Calculations on the reaction 5/2 [Al(N(CH3)2)3]2(g) + [NiCl2]2(g) → Ni2Al3(s) + 2 Al(N(CH3)2)Cl2(g) + 13/2 HN(CH3)2(g) + 13/2 CH3NCH2(g) with rev-vdW-DF2 (remark: this method missed its lab check, putting depositions too far uphill) yield an electronic reaction energy ΔE$_{r}$ of 6.38 eV, a reaction free energy at 200 °C with each gas at 1 bar of -3.52 eV, a reaction free energy at 300 °C with each gas at 1 bar of -5.42 eV and a reaction free energy at 400 °C with each gas at 1 bar of -7.30 eV. With DFT (PBEsol), we obtain for polar orthorhombic (Pca21) HfO2 with Dy on 18.8% of the cation sites and compensating vacancies on 4.69% of the O sites (stress-free, one quasi-random Hf26Dy6O61 cell, single domain, axis 1 the long one and 3 along the polarization as counted from fluorite) (remark: not checked against measurements; the polar phase is strongly distorted) an elastic constant C$_{11}$ of 334 GPa, an elastic constant C$_{22}$ of 387 GPa, an elastic constant C$_{33}$ of 387 GPa, an elastic constant C$_{23}$ of 133 GPa, an elastic constant C$_{13}$ of 116 GPa and an elastic constant C$_{12}$ of 124 GPa. With r2SCAN meta-GGA, we obtain for N on O's site in amorphous In-Ga-Zn oxide (In:Ga:Zn = 3:1:1) (charge 0, with N bonded to Zn at 2.02 Å, In at 2.19 Å, In at 2.19 Å, In at 2.24 Å) (remark: a learned potential made the glass) a q$_{Bader}$ of that N of -1.22 e. With HSE06 on r²SCAN geometries, we obtain for an O atom (bonded to 2 Ga and 1 Zn; 2.73 Å from the defect) at interstitial H (charge -1; as H on metal; nearest metals In at 1.9 Å, In at 1.9 Å, Ga at 2.8 Å, Ga at 2.8 Å and Zn at 3.2 Å) in InGaZnO$_{4}$ with an amorphous structure (remark: such values missed their lab check; a learned potential made the glass; usually not the lowest form at this charge; includes a lasting rearrangement of the glass) a ¹⁷O quadrupolar coupling constant C_Q of 5.17 MHz. Calculations on the polar dissociation of an isolated AlH(OH$_{2}$) molecule to AlH⁻ and H$_{2}$O⁺ by electron impact with PBE0-D3(BJ)//ωB97X-D3(BJ) (remark: not checked against measurements; a structure keeps a stray imaginary mode) yield a thermochemical threshold E$_{th}$(0 K) of 12.48 eV. Calculations on O on C's site in 4H-SiC (space group P63mc) (4H polytype, charge +2, on the C site with 4 Si at 1.88 to 1.90 Å, atom: Si with 3 C at 1.84 Å and 1 O at 2.00 Å, 2.0 Å from the defect) with HSE06 ΔSCF on r²SCAN geometries (remark: such values missed their lab check; the frozen core may make Si's shifts 10 to 20% too large) yield a Si 2p core-level shift relative to the same site in the perfect crystal of 1.91 eV and a Si 2p core-level binding energy shift relative to the average over Si sites in the perfect crystal of 1.89 eV. Calculations on the polar dissociation of an isolated Ir(CO)(PH$_{3}$) molecule to Ir(CO)⁻ and PH$_{3}$⁺ by electron impact with ωB97M-V//ωB97X-D3(BJ) (remark: not checked against measurements; unsure, as CCSD(T) disagrees; includes a large, rough spin-orbit shift) yield a thermochemical threshold E$_{th}$(0 K) of 10.72 eV. Calculations on HBr on the α-cristobalite SiO$_{2}$(101) facet with 4.9 Si–CH$_{3}$ moieties per nm² (coverage 0.61 per nm², intact) with r²SCAN+rVV10 yield an adsorbate net charge from Bader analysis of -0.02 e and a vacuum level shift upon adsorption of 0.24 eV. Calculations on a single Cu adatom at an A step (with a square microfacet) of fcc Co(111) with transition-state theory on RPBE (remark: the same calculation in r2SCAN+rVV10 missed its lab check on barriers) yield a hopping rate per path along the step edge, at its foot, at 25 °C of 1.8e+08 s⁻¹, a hopping rate per path along the step edge, at its foot, at 100 °C of 1.3e+09 s⁻¹, a hopping rate per path along the step edge, at its foot, at 250 °C of 1.3e+10 s⁻¹ and a hopping rate per path along the step edge, at its foot, at 400 °C of 4.4e+10 s⁻¹. With PBE0-D3(BJ)//ωB97X-D3(BJ), we obtain for the gas-phase dissociative electron attachment e⁻ + HfMe(NMe2)2 → Hf(NMe2)2⁻ + CH3 (remark: not checked against measurements) a thermochemical threshold E$_{th}$(0 K) of 2.98 eV. With HSE06 ΔSCF on r²SCAN+rVV10 geometries, we obtain for a Cl atom (bonded to Al, and to Si of the surface; one of 2 alike) of intact adsorbed AlMeCl2 on clean Si(100)-p(2×2) with buckled dimers (coverage 0.85 per nm²) (remark: its lab check passed, but had no case like this; at best metastable, as a reacted form is lower) a Cl 2p3/2 core-electron binding energy (CEBE) from the adsorbate-free substrate's vacuum level on a scale anchored to one measured line of 204.81 eV. Calculations on Cr on Ga's site in wurtzite GaN (space group P63mc) (charge +1, spin 1, about C3v symmetry, nucleus: N with 4 Ga at 1.94 to 1.95 Å, 3.75 Å from the atom with the most spin, mean of 6 alike) with DD-PBE0 on HSE06 geometries yield an isotropic hyperfine parameter A$_{iso}$ of ¹⁴N of 0.48 MHz, a ¹⁴N anisotropic hyperfine constant b (A∥ = a + 2b) of 0.12 MHz, a ¹⁴N NQCC of -0.10 MHz and a Voronoi atomic spin population ρ of 0.002 electrons. With transition-state theory on HSE06-D3(BJ)//r²SCAN+rVV10, we obtain for the reaction MoOF4 → MoOF3* + F* on amorphous Si$_{3}$N$_{4}$, surface groups: 4.3 NH$_{2}$/nm² + 4.3 NH/nm² (1.16 nm² cell, gas at 10 Pa) (remark: r2SCAN+rVV10 missed its lab check on sticking probabilities; an electron probably moves on adsorption; its edge-sharing tetrahedra may be unusually reactive; one patch of a glass that a learned potential made; the slab has a lower form; with estimated vibrations) a log10[k(250 °C)/s⁻¹] for the adsorbed precursor state reacting of 1.2. With ωB97M-V/SMD//B3LYP-D4, we obtain for the cleavage of the Si–Si bond in the Si cluster model Si(OH)F$_{2}$-SiH$_{3}$ by aqueous F⁻ (3 further explicit waters, etchant at 1 mol/L, associative path) (remark: this method missed its lab check) a ΔG of the reactant complex vs. separated reactants (25 °C) of 13.5 kJ mol⁻¹, a Gibbs energy change from the separated reactants to the first intermediate (adduct) at 25 °C of -10.5 kJ mol⁻¹, a Gibbs free energy of TS2 (Si–Si bond cleavage) relative to the separated reactants at 25 °C of 61.2 kJ mol⁻¹, a Gibbs energy of the 2nd intermediate with respect to the infinitely separated reactants at 25 °C (bond ruptured, new group attached to the centre) of 45.0 kJ mol⁻¹, a G(TS3, 2 H transfers) − ΣG(isolated reactants) at 25 °C of 46.2 kJ mol⁻¹ and a Gibbs free energy change from the separated reactants to the product complex at 25 °C of -124.8 kJ mol⁻¹. With HSE06 on r²SCAN geometries, we obtain for an O atom (bonded to 2 In and 1 Zn; 3.18 Å from the defect) at an O vacancy holding two H (charge +2; as one H on metal and a hydroxyl; the missing O was bonded to 1 Ga and 3 Zn; nearest metals Ga at 1.8 Å, Zn at 2.1 Å, Zn at 2.3 Å, Zn at 2.8 Å and Zn at 3.3 Å) in a-InGaZnO (In:Ga:Zn = 1:3:6) (remark: such values missed their lab check; a learned potential made the glass; the structure isn't a minimum in HSE06) a ¹⁷O quadrupolar coupling constant C_Q of 6.28 MHz. Calculations on fcc Cu Σ3(111)[1$\bar{1}$0] symmetrical tilt grain boundary with Mg solute (substituting for Cu 2.1 Å from the boundary plane, one solute atom per 0.66 nm²) with r2SCAN meta-GGA (remark: this method missed its lab check) yield a ΔE$_{seg}$ (bulk Cu substitutional reference, negative = exothermic segregation) of 0.01 eV. With scalar-relativistic ωB97M-V, we obtain for an isolated pair of neutral Tc and W atoms (lowest electronic state found, relative to the separate atoms) (remark: not checked against measurements; lacks spin-orbit coupling, which matters here) an interaction energy ΔE$_{int}$ at 1.8 Å of -1.765 eV and an interaction energy ΔE$_{int}$ at 2 Å of -2.941 eV. With RPBE//rev-vdW-DF2, we obtain for the reaction Ta((CH3)3CNH)(NH)* → Ta((CH3)3CN)(NH)* + H* on N-terminated ε-TaN(10-11) (remark: this method puts whole depositions too far uphill) a reaction energy for separately adsorbed reactants and products of -0.72 eV. With optB88-vdW//r²SCAN+rVV10, we obtain for the reaction RuO4 → RuO3* + O* on amorphous-like RuO$_{2}$ layer on Ru(0001) with 3.8 surface OH per nm² (modelling Ru's native oxide) (1.57 nm² cell) (remark: not checked against measurements; its electronic state is in doubt; one patch of a glass that a learned potential made) a ΔE, separated reactants → adsorbed products of -1.45 eV. Calculations on a Si atom (bonded to 3 O at 1.65 Å; 1.3 Å from the defect's centre; 0.8 Å into the amorphous SiO2 from the interface) at an O vacancy (charge 0; 0.4 Å into the amorphous Si3N4 from the interface) in a stack of SiO2 on Si3N4 with HSE06 hybrid DFT (remark: one small model of the interface) yield a silicon partial atomic charge (IAO scheme, ground state) of 1.41 e. Calculations on the reaction MoCl5 → MoCl4* + Cl* at a full inhibitor layer of butanethiol (bound by BuSH + OH* → C4H9S* + H2O; 3.0 per nm²), less one molecule per cell, on hydroxylated m-ZrO$_{2}$($\bar{1}$11) with 4.5 bridging OH/nm² (1.33 nm² cell, gas at 10 Pa) with transition-state theory on rev-vdW-DF2//r²SCAN+rVV10 (remark: not checked against measurements; from a constrained structure, not a true saddle; the product can fall back, so it assumes a further step that takes 1 s; the true top may be higher; with estimated vibrations) yield a base-10 logarithm of the per-site net rate in s⁻¹ at 250 °C, assuming no competing reactions of -1.8, a base-10 logarithm of the per-site net rate in s⁻¹ at 400 °C, assuming no competing reactions of -1.5 and a base-10 logarithm of the per-site net rate in s⁻¹ at 550 °C, assuming no competing reactions of -3.1. With rev-vdW-DF2, we obtain for the breakup of surface-bound Mo(C$_{6}$H$_{6}$) into surface-bound Mo and C$_{6}$H$_{6}$ fragments on (110)-oriented molybdenum predosed with oxygen to a surface density of 10.7 atoms/nm² (1.12 nm² cell) (remark: this method missed its lab check on clean surfaces' barriers; the layer has a lower arrangement that the search missed; only an estimate, as no saddle converged) an activation energy from the adsorbed reactant of 2.20 eV. With r²SCAN with HSE06 band edges, we obtain for a $\mathrm{Mo_{Ge}}$ center in rutile germanium(IV) oxide (remark: such peaks were too low in GaN) a luminescence peak if a centre of charge +2 captures an electron radiatively of 1.99 eV. With HSE06 on r²SCAN+rVV10 geometries, we obtain for Ba-substituted m-phase ZrO$_{2}$ (P21/c) with a Ba cation fraction of 3.12% and a compensating O-vacancy fraction of 1.56% (clamped to the polar phase's (001) plane at +1% biaxial strain, in its own lowest orientation, one quasi-random Zr31BaO63 cell) (remark: not checked against measurements) a total energy difference with respect to the Pca2_1 ferroelectric film of -41.4 meV per formula unit.